r2SCAN+rVV10 run on KLi(NO3)2 (space group R-3) finished: crystal density = 2.33 g/cm³, energy above the lowest-energy combination of other phases = 21 meV atom⁻¹, atomization energy per atom = 4.00 eV atom⁻¹
DFT-PBE run on Zr2Pt2InBi (space group I-42d) finished: crystal density = 10.93 g/cm³, atomization energy per atom = 5.55 eV atom⁻¹
DFT-PBE run on cesium orthoarsenate (space group I-42m) finished: crystal density = 4.38 g/cm³, energy above the lowest-energy combination of other phases = 52 meV atom⁻¹, atomization energy per atom = 3.82 eV atom⁻¹
DFT-r2SCAN run on GdGa3 (space group Pm-3m) finished: crystal density = 7.83 g/cm³, energy above the lowest-energy combination of other phases = 57 meV atom⁻¹, atomization energy per atom = 3.65 eV atom⁻¹, Fermi-level density of states = 0.42 per eV per atom
DFT-PBE run on perovskite YTiO3 (space group Pnma) finished: crystal density = 5.26 g/cm³, energy above the lowest-energy combination of other phases = 56 meV atom⁻¹, atomization energy per atom = 6.97 eV atom⁻¹, Fermi-level density of states = 0.28 per eV per atom
r2SCAN+rVV10 run on Pb2Bi2O4Te (space group I4_1/amd) finished: crystal density = 7.87 g/cm³, energy above the lowest-energy combination of other phases = 79 meV atom⁻¹, atomization energy per atom = 3.86 eV atom⁻¹
DFT-PBE run on Tl2MoO4 (space group P-3m1) finished: crystal density = 6.33 g/cm³, energy above the lowest-energy combination of other phases = 8 meV atom⁻¹, atomization energy per atom = 4.84 eV atom⁻¹
r2SCAN+rVV10 run on KFeI4 (space group P-1) finished: crystal density = 3.83 g/cm³, energy above the lowest-energy combination of other phases = 13 meV atom⁻¹, atomization energy per atom = 2.72 eV atom⁻¹
r2SCAN+rVV10 run on CsNa2Sb (space group Fm-3m) finished: crystal density = 3.90 g/cm³, energy above the lowest-energy combination of other phases = 38 meV atom⁻¹, atomization energy per atom = 1.99 eV atom⁻¹
DFT-PBE run on Ba3Nb2S8 (space group R-3m) finished: crystal density = 3.82 g/cm³, energy above the lowest-energy combination of other phases = -17 meV atom⁻¹, atomization energy per atom = 4.92 eV atom⁻¹
r2SCAN+U run on CrVBO7 (space group P1), NM calculation finished: crystal density = 2.67 g/cm³
DFT-r2SCAN run on Li3YCl6 (space group R3) finished: crystal density = 2.47 g/cm³, energy above the lowest-energy combination of other phases = 8 meV atom⁻¹, atomization energy per atom = 3.95 eV atom⁻¹
DFT-r2SCAN run on AgVCl6 (space group R-3) finished: crystal density = 3.39 g/cm³, energy above the lowest-energy combination of other phases = 31 meV atom⁻¹, atomization energy per atom = 2.97 eV atom⁻¹
DFT-r2SCAN run on CuGe4P3 (space group C222_1) finished: crystal density = 4.64 g/cm³, atomization energy per atom = 3.78 eV atom⁻¹, Fermi-level density of states = 0.009 per eV per atom
DFT-r2SCAN run on chromium monoxide (space group I4/mmm) finished: crystal density = 5.53 g/cm³, energy above the lowest-energy combination of other phases = 376 meV atom⁻¹, atomization energy per atom = 4.82 eV atom⁻¹, Fermi-level density of states = 0.41 per eV per atom
r2SCAN+rVV10 run on Na2CdSe2 (space group Pnma) finished: crystal density = 4.35 g/cm³, energy above the lowest-energy combination of other phases = 2 meV atom⁻¹, atomization energy per atom = 2.87 eV atom⁻¹